Fe₂MoB₄ (Immm); r2SCAN meta-GGA; plasma energy: 3.45 eV; root-mean-square Fermi velocity: 3.56 ×10⁵ m/s; ρ_0 × λ: 15.1 ×10⁻¹⁶ Ω m²; minimum plasma frequency: 2.83 eV; maximum plasma frequency: 3.97 eV; resistivity × MFP along the best axis: 10.9 ×10⁻¹⁶ Ω m²
TiGe (Pnma); r2SCAN meta-GGA; stiffness coefficient c44: 59.4 GPa; stiffness coefficient c55: 73.8 GPa; stiffness coefficient c66: 128 GPa